water attack on cluster-modeled SiO2 (Si(OH)2F-OSiH3) with Si-O bond rupture in aqueous solution, 1 further explicit water, in pure water, associative path / LC-ωPBE-D3(BJ)/SMD//B3LYP-D4 (remark: this method missed its lab check; a structure keeps a stray imaginary mode) / Gibbs energy ΔG of the 2nd intermediate (addition complex) relative to the infinitely separated reactants at 25 °C 53.9 kJ mol⁻¹
aqueous cleavage of the Si-O bond of SiH-O at a corner of the cage Si4O6, whose other corners bear H (a cluster model of hydrogen silsesquioxane) by water (helped by H3PO4), 3 further explicit waters, etchant at 1 mol/L, associative path / LC-ωPBE-D3(BJ)/SMD//B3LYP-D4 (remark: this method missed its lab check) / Gibbs energy ΔG of the 2nd intermediate (addition complex) relative to the infinitely separated reactants at 25 °C 33.2 kJ mol⁻¹